Computed values

[r2SCAN shifted to the HSE06 gap] SrTm2S4 [Pnma]: refractive index in the long-wavelength limit = 2.33, ε_∞ = 5.41, index of refraction n for 589 nm light = 2.44, Δn(λ → ∞) = 0.049, birefringence at a wavelength of 589 nm = 0.061, threshold energy for direct absorption of 1 per micrometer = 3.56 eV
[r2SCAN+rVV10] LiAlP₂S₆ [C2/c]: average electron effective mass = 0.97 m_0
[r2SCAN+rVV10] CuInSe₂ [I4̄2m]: formation energy = -0.4 eV/atom; vs experiment: CuInSe2 (I-42d): formation enthalpy -200 kJ/mol
[DFT-r2SCAN] Ca₂LaPd₉ [R3̄m]: bare conduction-electron plasma energy E_p = 2.93 eV, lowest principal unscreened plasma frequency = 2.23 eV, energy of the lowest-lying plasmon = 8.99 eV, plasmonic figure of merit −ε′/ε″ at 633 nm = 0.23, α_s (opaque sample) = 40 %, visible light transmission (VLT) through a 10 nm film = 24 %
[DFT-r2SCAN] RhPd4Pt3 [Pmm2]: V_zz at the Rh nucleus = 1.22 ×10²¹ V/m², η_Q(Rh) = 0.67
[r2SCAN+rVV10 shifted to the HSE06 gap] FrHgCl₂ [I4mm]: ordinary index n_o at 589 nm (E ⊥ c) = 2.36, n (E ∥ c, λ = 589 nm) = 2.20
[r2SCAN+U] MgMnTaO₆ [P4₂nm]: worst-axis ρ_0λ = 545 ×10⁻¹⁶ Ω m², current spin polarization = 100 %
[DFT-r2SCAN] TaNb₂ [I4/mmm]: formation energy = 0.0 eV/atom
[r2SCAN+rVV10] RbNaAg₂Cl₄ [I222]: density of states effective mass for electrons = 0.59 m_0, N_c at room temperature = 1.2e+19 cm⁻³, E_CB2 − E_CB1 = 1.92 eV, hole mass = 0.82 m_0, hole DOS mass m_dh = 0.88 m_0, valence-band effective DOS at room temperature = 2.1e+19 cm⁻³
[r2SCAN+rVV10] SrRhPdBi₂ [P2₁/m]: per-atom electron population of the occupied Rh(4d) states = 8.6, rhodium 4d band centre (filled states only, Fermi level at zero) = -2.26 eV, per-atom electron population of the occupied Pd(4d) states = 9.5, palladium 4d band centre (filled states only, Fermi level at zero) = -2.98 eV, per-atom electron population of the occupied Bi(6s) states = 1.7, bismuth 6s band centre (filled states only, Fermi level at zero) = -11.38 eV
[r2SCAN+U] RbK2UCl6 [R3]: energy above the hull (EAH) = 38 meV atom⁻¹, ρ_calc = 2.85 g/cm3
[r2SCAN+rVV10] BaCaPBr [R3m]: per-atom electron population of the occupied Ba(5p) states = 6.0, centroid of the occupied Ba 5p PDOS (E_VBM = 0) = -12.67 eV, per-atom electron population of the occupied P(3p) states = 5.0, centroid of the occupied P 3p PDOS (E_VBM = 0) = -0.47 eV, per-atom electron population of the occupied Br(4p) states = 5.8, centroid of the occupied Br 4p PDOS (E_VBM = 0) = -4.13 eV
[DFT-r2SCAN] Ca2RuGa6 [P-3m1]: average volume per atom = 19 Å^3/atom
[r2SCAN + SOC] Mg₉Ge₅ [R3̄]: energy separation of the spin-split valence bands = 0.00 meV, valence-band linear Rashba/Dresselhaus spin-splitting coefficient = 0.00 eV Å, conduction-band spin splitting = 0.00 meV, spin-splitting coefficient α_CB = 0.00 eV Å
[r2SCAN+rVV10] Ag₂SnSbSe₄ [I4/mmm]: N(E_F) including spin-orbit coupling = 0.40 per eV per atom
[DFT-r2SCAN] Au₃Sb₂ [C2/c]: unscreened plasma frequency = 4.06 eV, rms band velocity at the Fermi level = 6.35 ×10⁵ m/s, ρλ = 20.3 ×10⁻¹⁶ Ω m², plasma frequency along the direction where it is lowest = 3.72 eV, maximum Drude plasma frequency = 4.26 eV, product of resistivity and electron mean free path along the most favourable axis = 18.2 ×10⁻¹⁶ Ω m²
[DFT-r2SCAN] TiFePtAl [F4̄3m]: B_0 = 179 GPa
[DFT-HSE06] K₂LiCdBr₅ [Cmc2₁]: calculated energy gap = 4.2 eV
[DFT-r2SCAN] MnNiCuGa [F4̄3m]: wavelength of the reflectance dip = 440 nm, reflectivity at the dip = 41 %
[DFT-HSE06] Ru2I3Br3 [Pm]: calculated minimum direct band gap = 0.91 eV, bandgap calculated with spin–orbit coupling (SOC) = 0.83 eV, calculated spin-orbit-corrected direct band-gap energy = 0.89 eV
[DFT-r2SCAN] MgFeSn2 [Cmcm]: per-atom electron population of the occupied Fe(3d) states = 7.0, iron 3d band centre (filled states only, Fermi level at zero) = -2.18 eV, per-atom electron population of the occupied Sn(5s) states = 1.5, tin 5s band centre (filled states only, Fermi level at zero) = -7.48 eV, per-atom electron population of the occupied Sn(5p) states = 3.1, tin 5p band centre (filled states only, Fermi level at zero) = -3.44 eV
[DFT-r2SCAN] Ba₃Pt₇Cu₂ [R3̄m]: ratio of absorption cross-section to particle volume for a small sphere suspended in water at wavelengths of 400 to 700 nm = 16 μm²/μm³, ratio of absorption cross-section to particle volume for a small sphere suspended in water at wavelengths of 700 to 1350 nm = 3.3 μm²/μm³
[DFT-r2SCAN] CaScP [I4/mmm]: Bader volume averaged over Ca sites = 15.0 Å^3, Bader volume averaged over Sc sites = 16.4 Å^3, Bader volume averaged over P sites = 35.7 Å^3
[DFT-r2SCAN] CrPd₉Al₂ [P4/mmm]: worst-axis ρ_0λ = 17.8 ×10⁻¹⁶ Ω m²